Simulation summary

Crystal & System & Theory & Remark & Estimated asymptotic outward kinetic energy of HfBrO$_2$ for an initial recoil energy of 22.05 eV [eV] & Estimated asymptotic outward kinetic energy of HfBrO$_2$ for an initial recoil energy of 22.37 eV [eV] & Estimated asymptotic outward kinetic energy of HfBrO$_2$ for an initial recoil energy of 26.6 eV [eV] \\
\hline
reconstruction of clean monoclinic HfO$_2$(001) in which 2 Br were then put in place of O at 0.9 per nm² & recoil ejection of HfBr from the surface, kick along the outward normal to the group HfBr as a whole with ligands that it shared with its neighbours, which has 4 Hf-O and 1 Hf-Br bonds to the surface and whose Hf lies 1.93 Å below the highest atom, 1.06 nm² cell at 0 K & r2SCAN molecular dynamics & not checked against measurements & 1.11 & 1.71 & 6.91 \\